When the band of the O-H stretch of hydrogen-bonded OH bonded to Si (one mode per cell) at the reacting site before the step O-H* + O-HfCl3* → (O)2HfCl2* + HCl (earlier: HfCl4 binds at O-H and loses Cl as HCl) on amorphous SiO2 with 4.1 OH per nm² (1.5 nm² cell) is calculated with DFT-PBEsol (remark: not checked against measurements; one small patch, and a learned potential made the glass), the integrated IR absorption intensity per cell, polarised along the surface normal is 37 km/mol.
We ran DFT-HSE06 on free-standing 1T-SnS2 monolayer with Cl at the S site and found that its preferred charge state when the Fermi level lies at the middle of the band gap is 1 e, its most positive stable charge state is 1 e and its stable charge state, min. is 0.00 e.
We ran harmonic transition-state theory on RPBE//rev-vdW-DF2 on the reaction Mo(N(CH3)2)4* → Mo(N(CH3)2)3* + N(CH3)2* on Mo(110) precovered with 11.4 H per nm² (lateral cell area: 1.75 nm²) (remark: may be too fast, as any rise to the separated fragments isn't counted; the reactant is unbound in this method, so this means little) and found that its log10(k1/s⁻¹), forward step, T = 200 °C is 7.7, its log10(k1/s⁻¹), forward step, T = 300 °C is 8.5 and its log10(k1/s⁻¹), forward step, T = 400 °C is 9.0.
When a vacant surface lattice site on (311)-oriented fcc Cu (larger supercell (165 sites), unreconstructed surface) is calculated with DFT-PBEsol (remark: the same calculation in r2SCAN missed its lab check on pure metals' adatoms), the migration barrier along [0-11] is 0.59 eV and the migration barrier perpendicular to [0-11] is 0.94 eV.
When the Y adatom on Al-terminated D019 Al3Y(10-11) (ideal cut, lowest-energy termination) is calculated with DFT-r2SCAN (remark: this method missed its lab check on pure metals' adatoms; its lowest form is Y on Al's site plus Al adatom; uses lower magnetic states in which it wasn't relaxed; this ideal face wouldn't be stable in equilibrium), the migration barrier along [010] is 0.74 eV, the activation energy for diffusion along [010] (formation + migration), stoichiometric crystal at 300 °C is 2.21 eV and the transition-state energy above the lowest-lying metastable state on the migration path along [010] is 0.35 eV.
We ran LC-ωPBE-D3(BJ)/SMD//B3LYP-D4 on the aqueous cleavage of the Si-H bond of Si(NH2)3-H (a cluster model of hydrogen-rich nitride or polysilazane) by OH⁻ (plus 3 explicit H2O, etchant conc. 1 M, proceeding associatively on a path other than the lowest found) (remark: this method missed its lab check) and found that its Gibbs free energy barrier at 25 °C (largest rise from the reactants or any preceding minimum) is 67.7 kJ mol⁻¹.
When a stack of α-In2Se3-type Ga2Se3 (fourfold side down), α-In2Se3-type Ga2Se3 (fourfold side up) and α-In2Se3-type Ga2Se3 (fourfold side down) (bottom to top) in AbBcA BcAaB AbBcA stacking (site order: bottom to top, uppercase = anion) is calculated with r²SCAN+rVV10 (remark: not checked against measurements), the share of the CBM partial charge density in layer 2 from the bottom is 45 % and the share of the CBM partial charge density in layer 3 from the bottom is 37 %.
We ran r²SCAN-D4//ωB97X-D3(BJ) on the gas-phase dissociative ionization e⁻ + BuPO3H2 → CH2CH2P(O)(OH)2⁺ (rearranged) + C2H5 + 2 e⁻ (parent molecule: butylphosphonic acid) (remark: not checked against measurements) and found that its thermodynamic threshold (T = 0 K) is 11.07 eV.